Crystal  Space group  System  lab value  Functional  Remark  Result
BeCu2SnSe4  I-4  Pb substituting for Sn, 1 in 4  -  HSE06 hybrid DFT  doubtful  calculated max. energy gap near E<sub>F</sub> 0.579 eV
wurtz-stannite copper zinc silicon sulfide  -  point defect I<sub>S</sub> (site 2 of 3), 1 in every 16 substituted  undoped Cu2ZnSiS4 (orthorhombic, wurtzite-derived, Pmn21): band gap = 3.25 eV  HSE06 hybrid DFT  -  calculated max. energy gap near E<sub>F</sub> 1.358 eV; calculated energy separation between the highest filled and lowest empty states 0.818 eV; net spin magnetisation per cell 1 Bohr magnetons; maximum atom-resolved spin moment 0.250 Bohr magnetons
monoclinic ordered GaTe<sub>0.5</sub>S<sub>0.5</sub>  Cm  point defect V<sub>Ga</sub><sup>0</sup> (site 1 of 6), 36-atom supercell  -  rVV10  -  calculated max. energy gap near E<sub>F</sub> 0.823 eV; calculated energy separation between the highest filled and lowest empty states 0.000 eV
rhombohedral CsScTl<sub>2</sub>Cl<sub>6</sub>  R3  point defect Rb<sub>Cs</sub>, 1 in every 4 substituted  -  HSE06 hybrid DFT  -  calculated max. energy gap near E<sub>F</sub> 4.721 eV; calculated energy separation between the highest filled and lowest empty states 4.721 eV